r2SCAN ΔSCF on r2SCAN+rVV10 geometries predicts that a surface O atom (bonded to 2 Al, and to B of the adsorbate; 0.3 Å below the adsorbate-free surface's top heavy atom) beside intact adsorbed BCl3 on clean amorphous Al₂O₃ surface (coverage 0.90 per nm²) (remark: its lab check passed, but had no case like this; one small patch, and a learned potential made the glass; at best metastable, as a reacted form is lower; a bond of the surface opens) has a core-level O 1s binding energy (from the vacuum level of the adsorbate-free surface, calibrated to one measured line) of 538.12 eV, a core-level O 1s binding-energy shift (relative to the substrate's own line) of 1.25 eV, an initial-state part of the O 1s shift (relative to the substrate's own line) of 1.12 eV and a final-state (screening) part of the O 1s shift (relative to the substrate's own line) of 0.13 eV.